Simulation summary

YFe6Si6 [P6/mmm]
functional: DFT (r2SCAN)
reflectivity at 450 nm: 45 %
reflectivity at 550 nm: 50 %
reflectivity at 633 nm: 49 %
reflectivity at 650 nm: 49 %